Simulation summary

When substitutional N on an O site near the amorphous HfO$_2$/amorphous InGaZn$_4$O$_7$ interface (6.7 Å from interface 1 on the amorphous InGaZn$_4$O$_7$ side) is calculated with r2SCAN (remark: one site in one model; a metastable level in HSE06; the glass itself may hold the carrier; includes a wider rearrangement of the stack; an unsure charge correction; its depth differs with its charge; the same calculation in HSE06 missed its lab check), the E(+5/+4) − E$_V$, with E$_V$ of amorphous InGaZn$_4$O$_7$ is 1.01 eV.
When substitutional N on an O site near the amorphous Al$_2$O$_3$/amorphous InGaZn$_4$O$_7$ interface (z = 1.0 Å into a-InGaZn$_4$O$_7$ (z = 0 at interface 1), bonding neighbors: 1 Al, 2 Ga, 1 Zn) is calculated with TASK (remark: one site in one model; a metastable level in HSE06; the glass itself may hold the carrier; a nearby site is lower; a lower state of another sort isn't counted; includes a wider rearrangement of the stack; not converged with the cell's size; an unsure charge correction; the same calculation in HSE06 missed its lab check), the E(+5/+4) − E$_V$, with E$_V$ of amorphous InGaZn$_4$O$_7$ is 0.60 eV.